Simulation summary

When the (100) surface of NbWCr2N2 in P4/nmm (4.5 Å film) is calculated with DFT (PBE) (remark: doubtful), the E_surf is 2.79 J m⁻².

When a freestanding sheet of ZrGeTe4 in Cmc21 (1L nanosheet) is calculated with hybrid DFT (HSE06), the CBM depth below vacuum is 3.84 eV.